First-principles data

When FePt$_4$Ni$_3$ (space group I4/mmm, no. 139) is calculated with EAM (force field), the shear modulus (Hill average) is 54.86 GPa, the Young's modulus (Hill average) is 151.6 GPa, the elastic constant C11 is 274.1 GPa, the elastic constant C12 is 183.5 GPa, the elastic constant C13 is 196.4 GPa and the elastic constant C33 is 225.4 GPa. When Cd$_2$HgS$_2$Te (space group I$\bar{4}$m2, no. 119) is calculated with SevenNet-l3i5 (machine-learned potential), the shear modulus (Hill average) is 13.13 GPa, the Young's modulus (Hill average) is 35.85 GPa, the elastic constant C11 is 67.08 GPa, the elastic constant C12 is 28.69 GPa, the elastic constant C13 is 38.97 GPa and the elastic constant C33 is 51.45 GPa. When Ba4Zn3CdO4S4 (space group Cm) is calculated with SevenNet-0+D3(BJ) (machine-learned potential), the shear modulus (Hill average) is 20.77 GPa, the Young's modulus (Hill average) is 55.62 GPa, the highest zone-centre vibration of the computed cell is 535.3 cm⁻¹, the energy of mixing from BaCdOS and BaZnOS in the P63mc structure is 1.139 meV/atom, the Poisson's ratio (Hill average) is 0.339 and the longitudinal speed of sound in a polycrystal is 4.168 km/s. When Cs2PtIClBr2 (space group Pm) is calculated with DFT (PBEsol), the shear modulus (Hill average) is 5.74 GPa, the Young's modulus (Hill average) is 14.31 GPa, the highest zone-centre vibration of the computed cell is 307.1 cm⁻¹, the energy of mixing from Cs2PtCl2Br2 and Cs2PtI2Br2 in the Pmm2 structure is 1.198 meV/atom, the Poisson's ratio (Hill average) is 0.247 and the longitudinal speed of sound in a polycrystal is 1.934 km/s. When Mo3S5Te (space group Cm) is calculated with MACE-MPA-0+D3(BJ) (machine-learned potential), the shear modulus (Hill average) is 37.36 GPa, the Young's modulus (Hill average) is 94.06 GPa and the Poisson's ratio (Hill average) is 0.259. When In$_3$PAs$_2$ (space group Pm, no. 6) is calculated with MACE-MPA-0 (machine-learned potential), the shear modulus (Hill average) is 23.19 GPa, the Young's modulus (Hill average) is 61.42 GPa, the Poisson's ratio (Hill average) is 0.324 and the Vickers hardness (empirical estimate) is 3.502 GPa. We ran PET-OMAD-S (machine-learned potential) on Ba2Sr2Zn (space group I4/mmm) and found that its shear modulus (Hill average) is 9.31 GPa, its Young's modulus (Hill average) is 22.51 GPa, its elastic constant C11 is 29.64 GPa, its elastic constant C12 is 3.47 GPa, its elastic constant C13 is 7.86 GPa and its elastic constant C33 is 19.49 GPa. When SnGe$_4$SiN$_8$ (space group F$\bar{4}$3m, no. 216) is calculated with SevenNet-l3i5 (machine-learned potential), the shear modulus (Hill average) is 117.3 GPa, the Young's modulus (Hill average) is 299.9 GPa, the elastic constant C11 is 325.6 GPa, the elastic constant C12 is 175.5 GPa, the elastic constant C44 is 158.3 GPa and the Poisson's ratio (Hill average) is 0.278. When Cd$_4$ZnSeTe$_4$ (space group R3m, no. 160) is calculated with SevenNet-0 (machine-learned potential), the shear modulus (Hill average) is 10.26 GPa, the Young's modulus (Hill average) is 28.08 GPa, the elastic constant C11 is 49.66 GPa, the elastic constant C12 is 27.97 GPa, the elastic constant C13 is 27.01 GPa and the elastic constant C33 is 58.25 GPa. When CoPd$_4$Ni$_4$ (space group I4/mmm, no. 139) is calculated with EAM (force field), the shear modulus (Hill average) is 50.29 GPa, the Young's modulus (Hill average) is 136.5 GPa, the elastic constant C11 is 236.8 GPa, the elastic constant C12 is 96.27 GPa, the elastic constant C13 is 144.3 GPa and the elastic constant C33 is 193.7 GPa. When Sr$_3$ScCrO$_6$ (space group R$\bar{3}$c, no. 167) is calculated with MACE-MPA-0+D3(BJ) (machine-learned potential) (remark: not the ground state), the shear modulus (Hill average) is 64.88 GPa, the Young's modulus (Hill average) is 163.1 GPa, the elastic constant C11 is 191.1 GPa, the elastic constant C12 is 72.22 GPa, the elastic constant C13 is 51.49 GPa and the elastic constant C33 is 279.0 GPa. When ordered V$_3$As$_{0.75}$P$_{0.25}$ (space group Fm$\bar{3}$, no. 202) is calculated with SevenNet-0 (machine-learned potential), the shear modulus (Hill average) is 36.50 GPa, the Young's modulus (Hill average) is 102.2 GPa, the highest zone-centre vibration of the computed cell is 224.5 cm⁻¹, the energy of mixing from V3P and V3As in the Pm-3n structure is 5.464 meV/atom, the Poisson's ratio (Hill average) is 0.401 and the longitudinal speed of sound in a polycrystal is 5.707 km/s.